{"compound": "interstitially incorporated Y in amorphous TiB2", "system": "largest-void insertion with ionic relaxation, mean of the per-site values", "method": "DFT (r2SCAN)", "remark": "a learned potential made the glass", "Bader charge of Y (at rest) [e]": 1.57, "Bader volume of Y (at rest) [Å³]": 13.4, "magnetic moment of Y (at rest) [μB]": 0, "distance from Y to its nearest atom (at rest) [Å]": 2.44}
{"compound": "Ta4N5", "space_group": "I4/m", "system": "Y at the Ta position (Y(Ta))", "method": "DFT (r2SCAN)", "Bader charge of Y [e]": 1.86, "magnetic moment of Y [μB]": 0, "relaxation volume [Å³]": 8.2, "shortest Y-N distance [Å]": 2.22}
{"compound": "interstitially incorporated Y in amorphous HfO2", "system": "q = +3 e, averaged over the simulation cells", "method": "DFT (r2SCAN)", "remark": "a learned potential made the glass", "Bader charge of Y (at the transition state of migration) [e]": 2.21, "net spin moment (at the transition state of migration) [μB]": 0.0, "distance from Y to its nearest atom (at the transition state of migration) [Å]": 2.08, "strain energy of the glass (at the transition state of migration) [eV]": 7.64}
{"compound": "cubic Y2O3", "space_group": "Ia-3", "system": "N on O's site next to Si on Y's site, charge -2, on the Y site with 6 O at 2.25 to 2.33 Å, atom: Y with 5 O at 2.24 to 2.38 Å, 1 N at 2.40 Å and 1 Si at 2.89 Å, 2.4 Å from the defect", "method": "DFT (r2SCAN)", "Bader charge of Y (ground state) [e]": 2.12, "change in the Bader charge of Y (from the perfect crystal) [e]": -0.08}
{"compound": "TiSi2", "space_group": "Cmcm", "system": "vacancy-mediated migration of Y, on the Ti site, paired with a V_Ti, axes a < c < b", "method": "DFT (r2SCAN)", "Bader charge of Y (in the lowest state) [e]": 1.35, "magnetic moment of Y (in the lowest state) [μB]": 0, "relaxation volume (in the lowest state) [Å³]": 9.7, "shortest Y-Si distance (in the lowest state) [Å]": 2.67, "shortest Y-Ti distance (in the lowest state) [Å]": 3.32}